formula, space group, method, total magnetic moment per atom [Bohr magnetons per atom]
Sc2GeTe4, C2/m, HSE06, 0.0